Simulation summary

Calculations on Pb1 Sn1 Te2 (P4/mmm) (uniaxially strained by -0.75% along [100]) with PBEsol yield a strain energy of 0.292 meV/atom and a uniaxial stress (tension positive) of -0.392 GPa. With PET-OMAD-S (machine-learned potential), we obtain for cooperite (platinum(II) sulfide) ([110], [001] shear strain component = +3.6%) a softest optical mode frequency at q = 0 (negative if unstable) of 102.0 1/cm.